Simulation summary

We ran r2SCAN+rVV10 on Sc2CH2 in P-3m1 and found that its V/N is 10.7 Å³ per atom. When ScCrTcRu in F-43m is calculated with DFT (r2SCAN), the calculated density is 8.49 g/cm³, the energy above the convex hull of competing phases is 235 meV per atom, the atomisation energy per atom is 5.08 eV atom⁻¹ and the total density of states (TDOS) at E_F is 0.80 per eV per atom.